At the r²SCAN level, an O atom (bonded to 1 Ga and 3 Zn; to 1 Ga and 2 Zn without the defect; 2.76 Å from the defect) at an O vacancy with one H 3.9 Å away (charge -1; as H on metal; the missing O was bonded to 3 Ga; the metals nearest to the vacant site are Ga at 1.3 Å, Ga at 1.5 Å, Zn at 1.8 Å, Zn at 3.2 Å and Zn at 3.3 Å) in amorphous Ga-Zn oxide (Ga:Zn = 1:1) (remark: not checked against measurements; a learned potential made the glass; metals trap two of the electrons; without the cell's charged background, about 0.2 eV higher per unit of positive charge; with the core hole its sign may differ) shows an initial-state O 1s core-level shift (CLS) from the mean O binding energy in the defect-free film of -0.16 eV and an initial-state oxygen 1s core-electron binding energy minus that of the same atom without the defect of -0.30 eV.
According to rev-vdW-DF2, splitting of CH₃OH* into CH₃* and OH* on the (111) face of iridium with preadsorbed chlorine at 7.8 × 10¹⁴ cm⁻² (periodic surface cell of 1.03 square nanometres) (remark: this method missed its lab check on clean surfaces' barriers; the layer rearranges into a higher form than its reference, and a lower one may exist; the search may have missed a lower arrangement of the layer; a lower path, on which other bonds change too, may exist) has a reaction barrier measured from the adsorbed reactant of 2.65 eV and a reverse reaction barrier with respect to separately adsorbed products of 2.02 eV.
At the r2SCAN+rVV10 level, the reaction O-H* + Ti(OMe)4 → O-Ti(OMe)3* + MeOH (first ligand exchange) on α-cristobalite SiO₂(101) at a hydroxyl coverage of 4.9 nm⁻² (one OH per silanol Si) (computational cell spanning 1.63 nm^2) shows an E_HOMO (slab, vs. vacuum, before reaction) of -8.31 eV, a slab LUMO energy relative to vacuum before the reaction step of -1.60 eV and a surface-normal dipole of the simulation cell at the TS minus that of the surface before reaction (positive outwards) of 0.27 e Å.
At the G0W0@ωB97X-D3(BJ)//ωB97X-D3(BJ) level, gaseous Ga(OH)3 (name: trihydroxogallium) (remark: not checked against measurements) shows an IE of occupied level 2, numbered from the top with degenerate levels merged of 12.6 eV, an IE of occupied level 3, numbered from the top with degenerate levels merged of 12.8 eV, an IE of occupied level 4, numbered from the top with degenerate levels merged of 13.6 eV, an IE of occupied level 5, numbered from the top with degenerate levels merged of 16.7 eV, an IE of occupied level 6, numbered from the top with degenerate levels merged of 17.8 eV and an IE of occupied level 7, numbered from the top with degenerate levels merged of 27.1 eV.
At the r2SCAN+rVV10 level, pyridine adsorbed on fluorinated wurtzite ZnO(0001), with 5.6 bridging F per nm² (coverage 0.92 per nm², intact) (remark: not checked against measurements; the slab has an unscreened polarization field; a bond of the surface opens) shows an adsorption energy (negative if bound) of -1.57 eV.
According to r2SCAN on HSE06 geometries, Ca on Ga's site next to Cd on Ga's site in wurtzite GaN (space group P63mc) (charge +1, spin 3/2, about C1 symmetry, nucleus: Ga with 4 N at 1.92 to 1.96 Å, 1.96 Å from the atom with the most spin, the lower in isotropic coupling's size of 2 such) (remark: a state with opposed spins is lower; the ground state is unsure) has a ⁶⁹Ga quadrupolar coupling constant C_Q of 17.8 MHz and a Voronoi spin population of the atom of -0.007 electrons.
According to r2SCAN ΔSCF, an O atom (of a hydroxyl; neighbours Ga at 1.93 Å (which has 4 O), Zn at 1.95 Å (4 O); H at 0.981 Å; 0.98 Å from the defect) at an O vacancy holding two H (charge +2; as one H on metal and a hydroxyl; the missing O was bonded to 2 Ga and 1 Zn; nearest metals Ga at 1.9 Å, Ga at 2.2 Å, Zn at 2.6 Å, Ga at 3.0 Å and Ga at 3.6 Å) in a-In–Ga–Zn–O with cation ratio In:Ga:Zn = 1:4:1 (remark: a learned potential made the glass; without the cell's charged background, about 0.2 eV higher per unit of positive charge) has a core-electron binding energy shift ΔCEBE of O 1s from the O mean in the defect-free film of 1.83 eV.
According to r²SCAN, substitutional Sn on the Co site at the coincidence-site interface of Si-terminated CoSi₂(111) and β-Si₃N₄(0001) (solute coverage 1 atom per 0.49 nm², 4:1 coincidence cell, 0° rotation, Si₃N₄ strained -1.2% and -1.2%) (remark: this method missed its lab check; an idealized interface, with no sites tried inside the Si3N4; depends on the coverage, as the cell is narrow; the fracture surfaces are metastable) has a Rice-Wang change in work of separation per solute atom, solute on the CoSi₂ fracture surface (negative if embrittling) of -1.35 eV and an areal change in work of separation caused by the solute (negative if embrittling), solute on the CoSi₂ fracture surface of -0.44 J/m2.
According to r²SCAN, a Zn atom (with a share of the trapped electrons; neighbours O at 1.95 and 2.04 Å; H at 1.74 Å; nearest metal In at 2.57 Å; 1.15 Å from the defect) at an O vacancy holding one H (charge -1; as H on metal; the missing O was bonded to 1 In and 2 Zn; nearest metals Zn at 1.2 Å, In at 1.8 Å, Zn at 2.0 Å, Zn at 3.2 Å and Zn at 3.3 Å) in amorphous In-Ga-Zn oxide (In:Ga:Zn = 2:1:3) (remark: a learned potential made the glass; it may ionize in a larger cell; metals trap two of the electrons, and in HSE06 such forms are almost never as stable as charge +1) has a n_s(defect) − n_s(no defect) within the same atom's sphere of 0.07.
According to r2SCAN+rVV10, the etch step HBr(g) → Br (on 1 In) + H (on 1 As) (HBr splitting its H-Br bond, starting over In and As) on clean In₀.₅Ga₀.₅As(110) (lateral cell size: 1.46 nm²) (remark: its k-points omit Γ, so the gap may be too wide; the alloy is an ordered stand-in) has a HOMO level of the slab before the etch step (E_vac = 0) of -5.39 eV and a lowest unoccupied level of the slab relative to the vacuum level before reaction of -3.75 eV.
According to one-shot HSE06 on r2SCAN+rVV10 orbitals and geometries, a free-standing (111) film of 10 cation layers cut from polar orthorhombic (Pca21) Hf0.5Zr0.5O2 (polar axis c, Hf and Zr in alternate planes, with 4 H2O taken up on each face and 1 × (H⁺ taken off on the positive face and H⁺ added on the negative face) per 45 Å² cell) (remark: not checked against measurements; some molecules are loosely bound and turn easily; sensitive to the arrangement of H) has a shift in bulk-based ionization potential from the bare-slab value (averaged over both surfaces) of -1.84 eV.
At the level of a mean-field microkinetic model on RPBE//rev-vdW-DF2 (worse than guessing on published processes), three-step thermal ALD of W on the W(110) surface with sequential W(C₆H₆)₂, NH₃ and H₂ exposures (doses: 10 Pa for 2 s then 100 Pa for 10 s then 100 Pa for 10 s, with 5 s purges) (remark: this model missed its lab check; the model has no sink for the precursor's carbon, so any that stays limits growth; saturation is unsure, as dense layers rebuild the surface; no growth of W; that may be false, as this functional puts deposition too far uphill) shows a net growth per cycle of tungsten at a deposition temperature of 100 °C of 0.00 atoms/nm², a net growth per cycle of tungsten at a deposition temperature of 200 °C of 0.00 atoms/nm², a net growth per cycle of tungsten at a deposition temperature of 300 °C of 0.00 atoms/nm² and a net growth per cycle of tungsten at a deposition temperature of 400 °C of 0.0057 atoms/nm².
According to HSE06 on r2SCAN geometries, an O atom (bonded to 4 Zn; 2.93 Å from the defect) at an O vacancy (charge 0; the missing O was bonded to 4 Zn; nearest metals Zn at 1.2 Å, Zn at 1.5 Å, Zn at 2.6 Å, Zn at 3.0 Å and Zn at 3.0 Å) in amorphous indium-zinc oxide (1:3 In:Zn) (remark: such values missed their lab check; a learned potential made the glass; it may ionize in a larger cell; includes a lasting rearrangement of the glass) has a NQCC C_Q for ¹⁷O of -2.57 MHz.
At the r²SCAN level, an O atom (bonded to 2 In and 1 Ga; 2.82 Å from the defect) at interstitial H (charge -1; as a hydroxyl; nearest metals Ga at 2.4 Å, In at 2.7 Å, In at 2.7 Å, In at 2.9 Å and In at 3.1 Å) in a-In–Ga–Zn–O with cation ratio In:Ga:Zn = 4:1:1 (remark: not checked against measurements; a learned potential made the glass; metals trap two of the electrons, and in HSE06 such forms are almost never as stable as charge +1; includes a lasting rearrangement of the glass; without the cell's charged background, about 0.2 eV higher per unit of positive charge; with the core hole its sign may differ) shows an initial-state O 1s core-level shift (CLS) from the mean O binding energy in the defect-free film of 0.65 eV and an initial-state oxygen 1s core-electron binding energy minus that of the same atom without the defect of 0.30 eV.
At the r²SCAN level, a Si vacancy decorated with 2 H atoms near the interface of HfSiO₄ on Si(001) (3.1 Å inside the Si from interface 1, where its top (001) surface meets HfSiO₄) (remark: one site in one model; one charge is only metastable; includes a wider rearrangement of the stack; the same calculation in HSE06 missed its lab check) shows an ε(+2/0) − E_VBM, Si of -0.31 eV, an ε(+1/0) − E_VBM, Si of -0.40 eV and an ε(0/-1) − E_VBM, Si of 0.97 eV.
According to HSE06 on r2SCAN+rVV10 geometries, w-Al₀.₇₅Sc₀.₂₅N with 6.25% Zr and 2.08% compensating vacancies on the cation sublattice ((0001) film, in-plane biaxial strain +1%, a single quasi-random Al₃₂Sc₁₂Zr₃N₄₈ configuration, best (lowest) unconstrained path found for reversing P in 48 f.u.) has a calculated band gap (at the transition state) of 3.52 eV.
At the r2SCAN on HSE06 geometries level, the beryllium-zinc pair (BeAl–ZnAl) in wurtzite AlN (space group P6₃mc, hexagonal) (charge -1, spin 1/2, about Cs symmetry, nucleus: N with 1 Be at 1.81 Å, 2 Al at 1.90 Å and 1 Zn at 2.24 Å, with the most spin) (remark: in a test radical the isotropic part was over 25% off the all-electron value) shows a ¹⁴N Fermi contact hyperfine constant of 35.5 MHz and a ¹⁴N dipolar HFCC A_dip (A∥ = A_iso + 2A_dip) of 28.8 MHz.
According to HSE, titanium-site silver (AgTi) in tetragonal TiSrO₃ (charge 0, spin 1/2, about C1 symmetry, nucleus: O with 1 Ti at 1.85 Å, 1 Ag at 2.11 Å and 2 Sr at 2.58 to 2.64 Å, 2.11 Å from the atom with the most spin) (remark: this charge is never the stable one; some of the distortion may be the host's own) has a principal component of A(¹⁷O) with the smallest absolute value of -53.4 MHz, a ¹⁷O HFC principal value A_ii (second largest in magnitude) of -53.4 MHz, a principal component of A(¹⁷O) with the largest absolute value of -145 MHz and a core-polarization contribution to the ¹⁷O isotropic hyperfine coupling constant of 26.2 MHz.
According to r2SCAN with semicore states, an O atom (bonded to 3 Ga at 1.82 to 1.98 Å) in a-In–Ga–Zn–O with cation ratio In:Ga:Zn = 1:2:1 (quenched structure 8, no defects) (remark: such values missed their lab check; a learned potential made the glass) has a NQCC C_Q for ¹⁷O of -2.77 MHz.
At the harmonic transition-state theory on RPBE//rev-vdW-DF2 level, the reaction Al(CH3)2* → Al(CH3)* + CH3* on Rh(100) (remark: the saddle is mainly another motion than the bond's breaking) shows a decadic logarithm of the forward rate coefficient in s⁻¹ at 200 °C of 10.3, a decadic logarithm of the forward rate coefficient in s⁻¹ at 300 °C of 10.6, a decadic logarithm of the forward rate coefficient in s⁻¹ at 400 °C of 10.8 and a base-10 logarithm of the per-site reverse rate constant in s⁻¹ at 300 °C and unit coverages of 3.4.
According to PBEsol ΔSCF on HSE06 geometries, an O atom (bonded to 4 Hf at 2.10 to 2.24 Å; 3.1 Å from the defect's centre; 2.6 Å into the monoclinic HfO2 from the interface) at an O vacancy (charge +2; 0.8 Å into the monoclinic HfO2 from the interface) in a stack of m-HfO₂(001) on a-SiO₂ (remark: atoms' shifts narrowly missed their lab check; one small model of the interface) has a XPS binding-energy shift of O 1s from the same atom's defect-free value of 0.80 eV, an initial-state component of the O 1s CLS vs. the same atom in the defect-free cell of 0.77 eV and an O 1s chemical shift due to final-state effects, relative to the same atom in the defect-free system of 0.03 eV.
At the GGA-PBEsol level, a tantalum-vacancy complex (TaTi–VTi) in α-Ti (in the most stable geometry along its diffusion pathway) (remark: a rival form or path lies close; this method missed its lab check) shows a V_rel of -5.7 Å³.
According to PBEsol + a Boltzmann size-effect model, C14 Os₂Y (space group P6₃/mmc, hexagonal) (J ⟂ [0001] within the (11-20) surface plane, single crystal, Fuchs-Sondheimer-type diffuse surfaces with p = 0) (remark: not checked against measurements; its bulk resistivity comes from a calculation that missed its lab check; the phonons aren't converged; the lattice has imaginary phonons at 295 K in one or more functionals; the mean free path is too short for Boltzmann transport to be reliable) has an electrical resistivity at T = 295 K for a square cross-section interconnect line with 5 nm width of 110 μΩ·cm, an electrical resistivity at T = 295 K for a square cross-section interconnect line with 10 nm width of 97.5 μΩ·cm and an electrical resistivity at T = 295 K for a square cross-section interconnect line with 20 nm width of 91.8 μΩ·cm.
According to r2SCAN with semicore states, an O atom (bonded to 1 In and 3 Zn at 1.92 to 2.14 Å) in a-In–Ga–Zn–O with cation ratio In:Ga:Zn = 5:1:6 (quenched structure 7, no defects) (remark: such values missed their lab check; a learned potential made the glass; the sign means little, as η is near 1) has a NQCC C_Q for ¹⁷O of -1.93 MHz.